When Sr2CuO2Br (R-3m) is calculated with LDA (remark: doubtful), the orientationally averaged effective hole mass (harmonic average) is 7.220 mₑ.

We ran r²SCAN+D3(BJ) on GaIn3TeSeS2 (P3m1, no. 156) ((1+1) SL) and found that its orientationally averaged effective hole mass (harmonic average) is 0.296 mₑ.

When Y2AgRbF8 (P2/m, no. 10) ((1+1) SL) is calculated with LDA (remark: doubtful), the orientationally averaged effective hole mass (harmonic average) is 5.438 mₑ.

When In2IBr (Amm2) (3 + 3 superlattice) is calculated with r²SCAN, the orientationally averaged effective hole mass (harmonic average) is 0.314 mₑ.

When beta-Mg3As2 is calculated with PBEsol, the orientationally averaged effective hole mass (harmonic average) is 0.165 mₑ.

When NbYO4 (I-4m2, no. 119) is calculated with PBEsol, the orientationally averaged effective hole mass (harmonic average) is 2.800 mₑ.